At the DFT-HSE06 level, oxygen vacancy near the interface of (0001)-oriented GaN with Al2O3 (interface 2, GaN (000-1) (N face)/amorphous Al2O3, d = 2.9 Å into the Al2O3, site bonded to 3 Al atoms) (remark: one site in one model) shows a net spin moment, q = +2 of 0.00 Bohr magnetons and a smallest Al-Al interatomic distance across the vacant site (charge state +2) of 3.34 Å.
According to r2SCAN+rVV10, Sb(SiMe3)3 adsorbed on α-cristobalite SiO2(101) with 4.9 single silanols per nm² (non-dissociative adsorption, θ = 0.61 nm⁻²) has a smallest interatomic distance between non-bonded adsorbate Sb and surface H atoms of 2.48 Å and a largest change in Sb-Si bond length on adsorption of 0.010 Å.
At the HSE06 on r2SCAN geometries level, a Zn atom (bonded to 4 O at 1.88 to 2.05 Å) in a-InZnO (In:Zn = 1:2) (quenched structure 2, no defects) (remark: such values missed their lab check; a learned potential made the glass) shows a C_Q(⁶⁷Zn) of -27.8 MHz.
According to DFT-r2SCAN, an O atom (bonded to 2 In, 1 Ga and 1 Zn; to 1 In, 1 Ga and 1 Zn without the defect; 3.67 Å from the defect) at interstitial H (charge -1; as a hydroxyl; nearest metals Ga at 2.4 Å, In at 2.8 Å, In at 2.9 Å, In at 3.1 Å and Ga at 3.1 Å) in amorphous InGaZnO_x (In/Ga/Zn molar ratio 3/2/1) (remark: such values missed their lab check; a learned potential made the glass; metals trap two of the electrons, and in HSE06 such forms are almost never as stable as charge +1; includes a lasting rearrangement of the glass) has a nuclear quadrupole coupling constant C_Q of ¹⁷O of 2.46 MHz and an asymmetry parameter η of the electric field gradient tensor of 0.46.
According to B3LYP-D4/C-PCM with no outer waters, H3NSO3 in aqueous solution (singlet, protonated at amide N; ligand, in any protonation state: sulfamate) has a highest harmonic vibrational frequency of 3493 cm⁻¹.
According to transition-state theory on r2SCAN+rVV10, trichloro(cyclopentadienyl)hafnium adsorbed on W(110) (clean surface) (1.13 nm² supercell, gas pressure 10 Pa) (remark: the adsorbed molecule has a nearly broken bond) has a log₁₀ of the equilibrium fractional surface coverage of the undissociated molecule at 250 °C, reactions excluded of 0.0.
At the LAK on r2SCAN geometries level, an O atom (bonded to 3 In and 1 Zn; 3.80 Å from the defect) at interstitial H (charge +1; as a hydroxyl; nearest metals In at 2.4 Å, In at 2.6 Å, In at 2.8 Å, In at 2.9 Å and In at 3.4 Å) in amorphous InGaZnO_x (In/Ga/Zn molar ratio 3/1/2) (remark: such values missed their lab check; a learned potential made the glass) shows a nuclear quadrupole coupling constant C_Q of ¹⁷O of 3.99 MHz.
At the DD-RSH-CAM level, interstitial Pd (Pd(i)) in B1 magnesium monoxide (remark: a lower state may be missing; less sure for a partly filled d or f shell; the host's gap may be too wide; this method missed its lab check) shows a (+3/+2) defect level above the top of the valence band of 1.44 eV, a (+3/+2) defect level below the bottom of the conduction band of 7.09 eV, a (+2/+1) defect level above the top of the valence band of 3.31 eV, a (+2/+1) defect level below the bottom of the conduction band of 5.22 eV, a (+1/0) defect level above the top of the valence band of 4.55 eV and a donor ionization energy (+1/0) of 3.98 eV.
According to LAK on r2SCAN geometries, an O atom (bonded to 1 In, 2 Ga and 1 Zn; 2.75 Å from the defect) at interstitial H (charge +1; as a hydroxyl; nearest metals Ga at 2.5 Å, Ga at 2.6 Å, In at 2.6 Å, In at 2.7 Å and In at 2.7 Å) in a-InGaZnO4 model prepared by cooling at 3 K/ps (remark: such values missed their lab check; a learned potential made the glass) has a nuclear quadrupole coupling constant C_Q of ¹⁷O of 2.37 MHz.
According to PBE0-D3(BJ)//ωB97X-D3(BJ), the gas-phase silylation TiF4 + Si2H6 → Ti(SiH3)F3 + SiH3F (remark: not checked against measurements) has a ΔH‡ (298 K, singlet path, vs. separated reactants) of 149.3 kJ mol⁻¹.
According to harmonic transition-state theory on rev-vdW-DF2, the reaction H2O* + O* → 2 OH* on Si-terminated tetragonal MoSi2(112) precovered with 14.5 O per nm² (simulation cell of 1.24 nm² in the surface plane) (remark: this method missed its lab check on clean surfaces' barriers; the surface itself rearranges; the layer rearranges into a lower form than its reference; the layer has a lower arrangement that the search missed; may include a further rebuilding of the surface) has a log10 of the site-normalized backward rate constant in s⁻¹ at unit coverages, 300 °C of 11.1.
At the ωB97M-V//r2SCAN+rVV10 level, CF2/wz-ZnO(10-10), hydroxylated (terminal OH: 3.0 nm⁻², bridging OH: 3.0 nm⁻², H2O: 3.0 nm⁻²) (coverage 0.75 per nm², reacted: CHF2 (with H from the surface, on O)) (remark: not checked against measurements; other products may be lower) shows a ΔE_ads, reactive, from the gas phase (exothermic < 0) of -2.97 eV.
At the LAK ΔSCF on r2SCAN geometries level, an O atom (of a hydroxyl; neighbours Zn at 1.91 Å (which has 5 O), In at 2.10 Å (5 O); H at 0.981 Å; 0.98 Å from the defect) at interstitial H (charge -1; as a hydroxyl; nearest metals Zn at 2.4 Å, In at 2.7 Å, Ga at 2.7 Å, Zn at 2.7 Å and In at 2.8 Å) in amorphous InGaZnO_x (In/Ga/Zn molar ratio 1/3/2) (remark: a learned potential made the glass; metals trap two of the electrons, and in HSE06 such forms are almost never as stable as charge +1; includes a lasting rearrangement of the glass; without the cell's charged background, about 0.2 eV higher per unit of positive charge) shows an O 1s XPS binding energy shift vs. the mean over O atoms in the defect-free film of 0.20 eV.
At the r2SCAN-D4//ωB97X-D3(BJ) level, the gas-phase dissociation C3F8 → n-C3F7 + F (parent molecule: octafluoropropane) (remark: not checked against measurements) shows a ΔE_diss(0 K) of 5.15 eV.
At the r2SCAN+rVV10//rev-vdW-DF2 level, TiCl2 adsorbed on Si-terminated C49-TiSi2(021) (axes a < c < b) (remark: the same calculation in rev-vdW-DF2 missed its lab check) shows a formation energy relative to Ti(s), HCl(g) and H2(g) of -4.05 eV.
According to DFT-r2SCAN, an O atom (bonded to 2 In and 1 Ga; 3.23 Å from the defect) at an O vacancy (charge 0; the missing O was bonded to 1 In and 2 Ga; nearest metals Ga at 1.4 Å, In at 1.7 Å, Ga at 2.9 Å, Zn at 3.3 Å and Ga at 3.4 Å) in amorphous InGaZnO_x (In/Ga/Zn molar ratio 1/2/1) (remark: such values missed their lab check; a learned potential made the glass) has a nuclear quadrupole coupling constant C_Q of ¹⁷O of 5.68 MHz and an asymmetry parameter η of the electric field gradient tensor of 0.26.